When aqueous [Hg(OH)(H2O)3]⁺ (seesaw, singlet) is calculated with B3LYP-D4/C-PCM with 12 explicit outer waters, the average Hg–O distance to the hydroxo ligands is 2.035 Å, the mean Hg–O(H2O) bond length is 2.471 Å, the mean number of hydrogen bonds accepted from the solute by outer-shell water molecules is 7 and the average hydrogen-bond number ⟨NHB⟩ (donor: outer waters, acceptor: solute) is 3.5.